Computed values

Within PBEsol, VCr2Mn3 [P4/mmm] is found to have a density of states within about 0.4 eV of the Fermi level of 1.345 states/eV per atom.
A N atom occupying an O lattice site (N_O) (site 3 of 3) in WPO₅ [C2/c] (1 out of 20) was studied in PBEsol, where its density of states within about 0.4 eV of the Fermi level equals 0.384 states/eV per atom.